Simulation summary

[LDA] Ba4HfZrSi4O16 (P4): average electron effective mass = 0.50 m₀
[PBEsol] ordered Mg0.25Zn0.75O (P3m1), In on the Zn site (site 2 of 3), substitution level 1/12: lattice parameter a = 3.278 Å, unit cell dimension c = 10.46 Å, average of the 4 shortest interatomic distances from the doping site = 2.098 Å, lattice volume change on a per-atom basis = 2.603 %
[r2SCAN+D4] BiSb3Te6 (Pm), free-standing 2D crystal, layer number N = 1 (remark: doubtful: it includes the strain energy of another functional's geometry): formation energy per atom = -0.12 eV/atom
[LDA] L12 PtNi3 (Pm-3m), (111) surface, slab thickness = 8.3 Å: DOS within ~0.2 eV of EF = 1.723 states/eV per atom, spin polarization P close to the Fermi level = -67.32 %, largest single-site spin moment (m_max) = 0.728 Bohr magnetons
[BLYP+D3] BiSbSe3, sheet: valence band maximum below the vacuum level = 5.41 eV
[PBE] ordered W0.5Mo0.5Sb (P-6m2): elastic stiffness coefficient c13 = 137.4 GPa, elastic stiffness coefficient c33 = 279.4 GPa, elastic stiffness coefficient c44 = 126.8 GPa, νH = 0.286, speed of sound (longitudinal, polycrystalline) = 4.737 km/s, transverse wave speed cT in a polycrystalline solid = 2.592 km/s
[r2SCAN] ordered ThNBr0.5Cl0.5 (P21/m), Se on the Br site, substitution level 1/4: ΔE_sub = 2.24 eV
[PBEsol] MgGeN2 (R-3m), neutral H at an interstitial site, 28 atoms per supercell: largest displacement of a host atom = 0.280 Å